Calculated properties

HSE06+D3 run on Bi3Sb3S4Te5 in P1, sheet, 2 layers finished: energy of cleavage = 0.21 J/m²
GGA-PBEsol run on CaCu₂GeS₄ in I-42m, (100)-oriented surface, t_film = 5.8 Å finished: IP = 4.97 eV
r2SCAN meta-GGA run on AgLaSe₃Sr in P2₁/m, (100)-oriented surface, t_film = 22.9 Å finished: IP = 5.32 eV
r2SCAN meta-GGA run on theta-manganese mononitride, antimony substituting for manganese, sublattice concentration 1/16 finished: mean density of states in a window of roughly ±0.4 eV centred on E_F = 0.299 states/eV per atom, DOS spin polarization near E_F = 4.37 %, total spin moment m_s of the cell = 3.099 Bohr magnetons, max. atomic spin moment m_s = 3.760 Bohr magnetons
MS0 run on CoRh₃Ru₃Ti in Pmm2 finished: mean density of states in a window of roughly ±0.4 eV centred on E_F = 0.982 states/eV per atom, DOS spin polarization near E_F = 5.54 %, max. atomic spin moment m_s = 1.732 Bohr magnetons
r2SCAN meta-GGA run on Cu2GeS3 in Imm2, (100) surface, 7.5 Å film finished: average nearest-neighbor distance = 2.212 Å, slab thickness d between the centres of the outermost atoms = 6.138 Å, shortest interatomic distance = 2.168 Å
HSE06 hybrid DFT run on ordered PbSe₀.₂₅Te₀.₇₅ in P-1, aluminum substituting for lead (next to 1 Se and 5 Te), sublattice concentration 1/16 finished: calculated largest eigenvalue gap in the neighborhood of the Fermi level = 0.902 eV, calculated HOMO-LUMO gap = 0.000 eV
GGA-PBEsol run on Bi₅Se₈ in F-43m finished: average volume per atom = 32.8 Å³/atom
DFT-LDA run on cadmium cyanamide in I-42d, (110)-oriented surface, t_film = 6.9 Å finished: electron affinity (EA) = 3.85 eV
r2SCAN meta-GGA run on Al₂Mg₂N₄Sr in Cm finished: strong optical absorption onset E_onset at 10 μm⁻¹ = 3.971 eV, R at 589 nm = 15.16 %, optical constant n at 589 nm = 2.275, optical extinction coefficient at a wavelength of 589 nm = 0.000, optical constant n at 193 nm = 2.221, optical extinction coefficient at a wavelength of 193 nm = 0.981
GGA-PBEsol run on Co₃Fe₂MnPt₄ in P2/m finished: volumetric mass density = 14.42 g/cc, average nearest-neighbor distance = 2.596 Å, lattice parameter a = 5.870 Å, length of lattice vector b = 3.700 Å, c-axis lattice parameter = 5.959 Å, interaxial angle β in the conventional cell = 90.70 degrees
DFT-LDA run on BiMg₅, film with its surfaces parallel to the (10-10) planes, ~8 Å thick ({11-20} of the parent hexagonal lattice), outermost Mg replaced by Cd finished: mean density of states in a window of roughly ±0.2 eV centred on E_F = 0.377 states/eV per atom